Computed values

LDA gives the Hf-Pd-Ni-Al compound HfPdNiAl (space group P6₃mc, #186) a theoretical band-gap energy of 0.00 eV.
r2SCAN gives RbV₂S₂O (space group P4/mmm, #123) a density of states within about 0.4 eV of the Fermi energy of 0.298 states/eV per atom, a Voigt–Reuss–Hill shear modulus of 39.53 GPa, a Young's modulus (Voigt–Reuss–Hill average) of 97.25 GPa, a largest local magnetic moment (spin contribution) of 1.722 μ_B, a Poisson's ratio (Voigt–Reuss–Hill average) of 0.230 and an isotropic aggregate VP of 5.356 km/s.